DFT results

Crystal	Functional	Remark	Result
37.4Al2O3-37.4TiO2-18.7ZrO2-6.5Bi2O3 glass (mol%)	r2SCAN+rVV10	a learned potential made the glass; this method failed its lab check; its conductivities tend to be low	harmonic (Allen-Feldman) thermal conductivity at 600 K 1.34 W/m-K
60.9La2O3-13Al2O3-17.4ZrO2-8.7HfO2 glass (mol%)	r2SCAN+rVV10	a learned potential made the glass; this method failed its lab check; its conductivities tend to be low	harmonic (Allen-Feldman) thermal conductivity at 100 K 0.421 W/m-K; harmonic (Allen-Feldman) thermal conductivity at 150 K 0.559 W/m-K; harmonic (Allen-Feldman) thermal conductivity at 200 K 0.650 W/m-K; harmonic (Allen-Feldman) thermal conductivity at 250 K 0.710 W/m-K; harmonic (Allen-Feldman) thermal conductivity at 400 K 0.797 W/m-K; harmonic (Allen-Feldman) thermal conductivity at 500 K 0.822 W/m-K